First-principles data

With r2SCAN, we obtain for tetragonal PbK₂P₄O₁₂ (I4̄, tetragonal) (300 K) a four phonon percent of heat carrying phonons scattering of 9 and a tunnelling percent of conductivity of 33. With r2SCAN, we obtain for trigonal Pt₂LaCaSi₂ (P3̄m1, trigonal) a field gradient Vzz (Pt) of 23.5 ×10²¹ V/m² and a field gradient's asymmetry (Pt) of 0.00. With r2SCAN + SOC, we obtain for LaSc2Fe9 (R-3m) an orbital moments (spins along a, La) of -0.015 μB. With GW (G0W0 from r2SCAN), we obtain for tetragonal CuSrTeF (P4/nmm, tetragonal) a calculated band gap of 2.9 eV.